r2SCAN gives Hf5Ge3P (P6_3/mcm, #193) a distance between the nearest hafnium and phosphorus atoms of 2.56 Å, a distance between the nearest hafnium and germanium atoms of 2.76 Å and a first-neighbor distance r(Hf–Hf) of 2.85 Å.
r2SCAN gives ZrNi2Si2 (P4/nmm, #129) a distance between the nearest nickel and silicon atoms of 2.22 Å and a distance between the nearest zirconium and silicon atoms of 2.92 Å.
r2SCAN gives PtAu2Zn (P4mm) a distance between the nearest platinum and zinc atoms of 2.60 Å, a distance between the nearest gold and zinc atoms of 2.76 Å and a first-neighbor distance r(Au–Au) of 2.88 Å.
r2SCAN predicts that CoAlCr4S8 (F-43m, #216) has a distance between the nearest aluminum and sulfur atoms of 2.27 Å, a distance between the nearest cobalt and sulfur atoms of 2.28 Å and a distance between the nearest chromium and sulfur atoms of 2.38 Å.
r2SCAN+U+rVV10 gives FeBAs2O6 (C2/c, #15) a distance between the nearest boron and oxygen atoms of 1.47 Å, a distance between the nearest arsenic and oxygen atoms of 1.79 Å and a distance between the nearest iron and oxygen atoms of 2.00 Å.
r2SCAN gives CaMgCu2 (Pnma, #62) a first-neighbor distance r(Cu–Cu) of 2.48 Å, a distance between the nearest magnesium and copper atoms of 2.68 Å and a distance between the nearest calcium and copper atoms of 2.96 Å.
r2SCAN+rVV10 gives KLiY2Cl8 (P2/m) a distance between the nearest lithium and chlorine atoms of 2.54 Å, a distance between the nearest yttrium and chlorine atoms of 2.58 Å and a distance between the nearest potassium and chlorine atoms of 2.95 Å.
r2SCAN predicts that Zr4V3Mn5 (Amm2, #38) has a distance between the nearest vanadium and manganese atoms of 2.52 Å, a distance between the nearest zirconium and manganese atoms of 2.93 Å and a distance between the nearest zirconium and vanadium atoms of 2.97 Å.